DFT results

| formula | space group | theory | net moment [μB per atom] |
|---|---|---|---|
| Hf3N4 | Cm | DFT (PBE) | 0.00 |
| tetragonal Sn2GaLi3 | I41/amd | r2SCAN meta-GGA | 0.00 |
| orthorhombic Co2Mg5O8 | Immm | r2SCAN+U | 0.00 |
| Mn3BiSb | P-6m2 | r2SCAN meta-GGA | 0.00 |